methylated amorphous SiO2 as a model for SiOCH, with 2.8 Si–CH3 nm⁻² and 1.4 OH nm⁻², reaction FC6H4NH2 → C6H5FN* + H* (by N-H scission, opening one of the surface's Si-O bonds), 1.45 nm² cell, gas at 10 Pa / transition-state theory on HSE06-D3(BJ)//r2SCAN+rVV10 (remark: r2SCAN+rVV10 missed its lab check on sticking probabilities; one patch of a glass that a learned potential made; the slab may have a lower form) / Arrhenius activation energy of the reaction from the adsorbed state at 250 °C: 1.36 eV / lg(k/s⁻¹) for the reaction starting from the adsorbed state, 250 °C: -0.8 / log10 of the reverse rate constant in s⁻¹ at 250 °C: 3.2 / log10(r_fwd / s⁻¹) per site at 250 °C, reverse reaction neglected: -5.2